Relaxed structures from a DFT study of the aqueous cleavage of the Si-O bond of SiF3-OAs(OH)2 (a cluster model of arsenic-doped oxide) by H3PO4; 3 further explicit waters

They can include metastable forms and fragments. Learned potentials proposed many of the starting structures.

An intermediate (1 As, 3 F, 11 H, 10 O, 1 P and 1 Si atoms, singlet), relaxed in B3LYP-D4 in a continuum of water:
27
pbc="F F F"
O -1.988 2.448 -1.521
As -3.186 1.189 -1.1
O -2.719 0.079 -2.515
O -2.146 0.378 0.128
Si -1.758 -1.074 0.773
F -0.921 -1.128 2.183
F -2.059 -2.459 -0.03
F -3.19 -1.248 1.631
O 0.564 1.12 -1.136
P 0.493 -0.429 -1.277
O -0.119 -1.06 -0.034
O 1.89 -1.037 -1.528
O -0.291 -0.727 -2.579
O 1.119 2.079 1.11
O 1.731 -0.214 2.433
O 3.415 -1.094 0.472
H -1.073 2.093 -1.484
H -3.381 -0.626 -2.63
H 0.79 1.516 -0.185
H -1.27 -0.414 -2.595
H 2.546 -1.054 -0.71
H 1.356 1.31 1.69
H 0.327 2.473 1.509
H 2.011 -0.22 3.361
H 0.867 -0.669 2.409
H 2.861 -0.787 1.235
H 4.133 -0.446 0.39

An intermediate (1 As, 3 F, 11 H, 10 O, 1 P and 1 Si atoms, singlet), relaxed in B3LYP-D4 in a continuum of water:
27
pbc="F F F"
O 2.333 -0.434 -0.621
As 1.732 0.475 -2.071
O 2.386 2.05 -1.565
O -0.021 0.775 -1.363
Si -1.424 -0.369 -1.342
F -0.635 -1.18 -2.518
F -2.728 -1.387 -1.504
F -2.384 0.927 -1.545
O 0.869 0.067 1.474
P -0.374 -0.879 1.577
O -1.228 -0.492 2.722
O 0.131 -2.361 1.703
O -1.149 -0.835 0.22
O -0.28 2.749 0.198
O 1.549 -3.05 -0.435
O -2.068 2.106 2.135
H 2.136 -1.405 -0.7
H 2.272 2.233 -0.614
H 1.49 -0.091 0.691
H -0.107 1.603 -0.732
H 0.668 -2.69 0.919
H -0.629 3.523 -0.27
H -2.968 2.053 1.778
H 0.999 -3.39 -1.161
H 2.238 -3.721 -0.297
H -1.852 1.187 2.418
H -0.954 2.534 0.901

An intermediate (1 As, 3 F, 11 H, 10 O, 1 P and 1 Si atoms, singlet), relaxed in B3LYP-D4 in a continuum of water:
27
pbc="F F F"
O 0.434 -1.467 -3.063
As 0.397 0.238 -2.489
O 1.853 -0.13 -1.454
O -0.937 -0.085 -1.193
Si -1.539 1.272 -0.039
F -2.048 2.473 1.021
F -2.803 0.245 0.368
F -2.422 1.925 -1.322
O 1.521 1.848 1.328
P 0.712 0.72 2.064
O 0.335 1.28 3.505
O 1.518 -0.517 2.308
O -0.565 0.474 1.258
O -0.102 2.168 -0.551
O 1.619 -2.028 0.292
O -0.902 -2.586 -0.184
H -0.177 -1.572 -3.813
H 2.114 0.663 -0.951
H 0.979 2.145 0.499
H -0.966 -1.019 -0.844
H 1.6 -1.462 1.168
H -0.302 3.042 -0.915
H -1.464 -2.727 0.596
H 1.759 -1.335 -0.441
H 0.678 -2.36 0.151
H -1.11 -3.31 -0.797
H -0.183 2.104 3.497
